LaAg2Al2 in I4/mmm, #139, at 3 GPa by AM05 → DOS near EF (about ±0.2 eV) 0.625 states/eV per atom
Cu3Au-type NbIr3, +2% uniaxial strain along [110] by DFT (r2SCAN) → DOS near EF (about ±0.2 eV) 0.356 states/eV per atom, ⟨vF⟩ 6.457 10⁵ m/s, strain energy per atom 9.841 meV per atom, uniaxial stress σ (positive in tension) 10.32 GPa
Ti3MoGe2 in P4/mmm, #123 by hybrid DFT (HSE06) → DOS near EF (about ±0.2 eV) 0.439 states/eV per atom
ScTi3Ag4 in I4mm, on the lattice of Zr3ScAg4 by SOGGA11 → DOS near EF (about ±0.2 eV) 0.854 states/eV per atom
Ca2InCuP2 in P-6m2 by DFT (LDA) → DOS near EF (about ±0.2 eV) 0.466 states/eV per atom
ErAuCu4 in F-43m, #216, -2.4% biaxial strain in the (001) plane by DFT-PBEsol → DOS near EF (about ±0.2 eV) 1.372 states/eV per atom, spin polarisation near the Fermi level -58.44 %, maximum local spin moment 2.603 μB, strain energy per atom 10.36 meV per atom, mean in-plane stress (negative in compression) -5.093 GPa
HfSnS2Te2 in P3m1, #156, +3% uniaxial strain along [11-20] by rev-vdW-DF2 → DOS near EF (about ±0.2 eV) 0.285 states/eV per atom, strain energy per atom 3.845 meV per atom, uniaxial stress σ (positive in tension) 1.636 GPa
Sr2Ag3In in Cm, #8, at 3 GPa by HSEsol+SOC → DOS near EF (about ±0.2 eV) 0.472 states/eV per atom
Ga3BNSb3 in Amm2, #38 by DFT (r2SCAN) → DOS near EF (about ±0.2 eV) 0.159 states/eV per atom, G_VRH 43.43 GPa, Young's modulus E in the Hill approximation 109.1 GPa, ν (Hill average) 0.256, longitudinal wave speed cL in a polycrystal 4.746 km/s, S-wave velocity of the polycrystalline material 2.719 km/s
ditantalum silicide (Ta2Si) in I4/mcm, #140, +2.4% biaxial strain in the (110) plane by DFT-PBEsol → DOS near EF (about ±0.2 eV) 0.566 states/eV per atom, strain energy per atom 22.66 meV per atom, mean in-plane stress (negative in compression) 9.193 GPa
Nb2MoZn in P4/mmm, #123 by hybrid DFT (HSE06) → DOS near EF (about ±0.2 eV) 0.321 states/eV per atom, G_VRH 81.48 GPa, Young's modulus E in the Hill approximation 213.1 GPa, elastic constant C11 323.9 GPa, elastic constant C12 131.8 GPa, elastic constant C13 132.5 GPa
Sc2NbZn in P4/mmm, #123, on the lattice of Sc2ZrZn by DFT-PBEsol → DOS near EF (about ±0.2 eV) 0.963 states/eV per atom, ⟨vF⟩ 2.929 10⁵ m/s